Calculated properties

Ba3PtO4 (I4/mmm), -0.5% isotropic strain within the (001) plane by r2SCAN meta-GGA → lattice constant a 6.367 Å, lattice constant c 7.134 Å, density 7.706 g/cm³, mean distance to the nearest neighbour 2.301 Å, shortest distance from Pt to its first shell of neighbours 2.036 Å, longest distance from Pt to its first shell of neighbours 2.036 Å
CsRbAuF6 (Cm), +1% biaxial strain in the (010) plane by r2SCAN meta-GGA → lattice constant a 11.05 Å, lattice constant b 5.993 Å, density 5.344 g/cm³, mean distance to the nearest neighbour 2.224 Å, shortest distance from Rb to its first shell of neighbours 2.954 Å, strain normal to the (010) plane -0.677 %
KAgZn3O4 (Cm) by HSE06 hybrid DFT → lattice constant a 11.99 Å, lattice constant b 3.333 Å, lattice constant c 8.471 Å, density 5.472 g/cm³, mean distance to the nearest neighbour 2.057 Å, β of the conventional cell 133.1 °
2H-SiC (P63mc), +0.75% isotropic strain within the (11-20) plane by r2SCAN meta-GGA → lattice constant a 3.090 Å, lattice constant c 5.085 Å, density 3.182 g/cm³, mean distance to the nearest neighbour 1.887 Å, shortest distance from C to its first shell of neighbours 1.887 Å, longest distance from C to its first shell of neighbours 1.909 Å [experiment: unstrained SiC (2H wurtzite, P63mc): density = 3.2 g/cm³ (single crystal, X-ray density, X-ray diffraction); unstrained SiC (2H, P63mc): a = 3.08 Å (approximate value)]
ordered In2STe1.5Se0.5 (P1), -1% isotropic strain within the (010) plane by HSE06 hybrid DFT → lattice constant a 7.190 Å, lattice constant b 7.431 Å, lattice constant c 7.396 Å, density 4.987 g/cm³, mean distance to the nearest neighbour 2.552 Å, shortest distance from Te to its first shell of neighbours 2.798 Å
BeAg2GeS4 (I-4) by r2SCAN meta-GGA → lattice constant a 5.667 Å, lattice constant c 9.842 Å, density 4.472 g/cm³, mean distance to the nearest neighbour 2.241 Å, shortest distance from S to its first shell of neighbours 2.116 Å, longest distance from S to its first shell of neighbours 2.559 Å
CaO (P63/mmc) by r2SCAN meta-GGA → lattice constant a 3.307 Å, lattice constant c 5.803 Å, density 3.388 g/cm³, mean distance to the nearest neighbour 2.398 Å, shortest distance from Ca to its first shell of neighbours 2.398 Å, longest distance from Ca to its first shell of neighbours 2.398 Å [experiment: CaO (phase not stated): density = 3.35 g/cm³ (cubic)]
BaSrPdAg (Amm2), +1% isotropic strain within the (001) plane by r2SCAN meta-GGA → lattice constant a 4.820 Å, lattice constant b 4.484 Å, lattice constant c 11.70 Å, density 5.768 g/cm³, mean distance to the nearest neighbour 3.083 Å, shortest distance from Sr to its first shell of neighbours 3.240 Å
AlBNP (Pmm2), uniaxial strain ε = -1.2% along [001] by r2SCAN meta-GGA → lattice constant a 2.769 Å, lattice constant b 3.380 Å, lattice constant c 4.739 Å, density 3.099 g/cm³, mean distance to the nearest neighbour 1.791 Å, shortest distance from Al to its first shell of neighbours 1.907 Å
ordered Ga0.2Al0.8P0.2Sb0.8 (R3m), +3% isotropic strain within the (0001) plane by r2SCAN meta-GGA → lattice constant a 4.392 Å, lattice constant c 51.55 Å, density 4.024 g/cm³, mean distance to the nearest neighbour 2.604 Å, shortest distance from P to its first shell of neighbours 2.377 Å, longest distance from P to its first shell of neighbours 2.610 Å
Cd4Zn2Se2Te3S (P1) by HSE06 hybrid DFT → lattice constant a 7.092 Å, lattice constant b 7.527 Å, lattice constant c 7.530 Å, density 5.472 g/cm³, mean distance to the nearest neighbour 2.542 Å, shortest distance from Zn to its first shell of neighbours 2.371 Å
ordered Cs0.5K0.5HI2 (I422), under 1.5 GPa by HSE06 hybrid DFT → lattice constant a 8.053 Å, lattice constant c 8.748 Å, density 3.991 g/cm³, mean distance to the nearest neighbour 2.349 Å, shortest distance from H to its first shell of neighbours 1.894 Å, longest distance from H to its first shell of neighbours 1.894 Å
ordered SrGaAlTe0.5S3.5 (Cm) by r2SCAN meta-GGA → lattice constant a 10.86 Å, lattice constant b 10.65 Å, lattice constant c 6.042 Å, density 3.425 g/cm³, mean distance to the nearest neighbour 2.410 Å, β of the conventional cell 90.60 °
InSb2Te (P-1) by DFT (PBEsol) → lattice constant a 4.290 Å, lattice constant b 6.905 Å, lattice constant c 9.007 Å, density 6.855 g/cm³, mean distance to the nearest neighbour 2.929 Å, shortest distance from Sb to its first shell of neighbours 2.914 Å
In5PSb4 (Imm2) by r2SCAN meta-GGA → lattice constant a 4.550 Å, lattice constant b 22.75 Å, lattice constant c 6.401 Å, density 5.474 g/cm³, mean distance to the nearest neighbour 2.730 Å
ThOsH6 (R-3m) by r2SCAN meta-GGA → lattice constant a 4.545 Å, lattice constant c 11.63 Å, density 10.26 g/cm³, mean distance to the nearest neighbour 1.785 Å, shortest distance from H to its first shell of neighbours 1.683 Å, longest distance from H to its first shell of neighbours 1.683 Å